Computed values

| Formula | Space group | Case | Method | Lowest ω_opt(Γ) (< 0 if imaginary) [cm-1] |
|---|---|---|---|---|
| Pb2ZnS3 | Immm | - | DFT-PBEsol | -126.6 |
| PbSnS3 | C2/m, monoclinic | - | DFT-r2SCAN | -39.54 |
| CH2N4 | P1, triclinic | - | rev-vdW-DF2 | 127.6 |
| orthorhombic copper germanium selenide | - | ε_biax = +1% in the (010) plane | DFT-r2SCAN | 54.55 |